Formula & System & Theory & Remark & Result \\
\hline
Ti$_{5}$Si$_{3}$-on-Ti$_{5}$Si$_{3}$(0001) thermal ALD (Si/Ti-terminated starting surface, TiCl$_{4}$ pulse then SiH$_{3}$CH$_{3}$ pulse) & doses: 10 Pa for 2 s then 100 Pa for 10 s, with 5 s purges & a mean-field microkinetic model on r2SCAN+rVV10//rev-vdW-DF2 (worse than guessing on published processes) & this model missed its lab check; saturation is unsure, as dense layers rebuild the surface; no growth of Ti5Si3, with solid SiC favoured; that may be false, as this functional puts deposition too far uphill & net Si gain per ALD cycle at a substrate temperature of 400 °C 0.00 atoms/nm²; net Ti gain per ALD cycle at a substrate temperature of 400 °C 0.00 atoms/nm² \\
thermal ALD of ZrSi2 on Si-terminated ZrSi2(021) (axes c < a < b) from ZrF4, then SiH3Cl & doses: 10 Pa for 2 s then 100 Pa for 10 s, with 5 s purges & a mean-field microkinetic model on r2SCAN+rVV10//rev-vdW-DF2 (worse than guessing on published processes) & this model missed its lab check; some by-products' volatility is assumed; no growth of ZrSi2; that may be false, as this functional puts deposition too far uphill & net Si gain per ALD cycle at a substrate temperature of 300 °C 0.044 atoms/nm²; net Zr gain per ALD cycle at a substrate temperature of 300 °C 0.022 atoms/nm² \\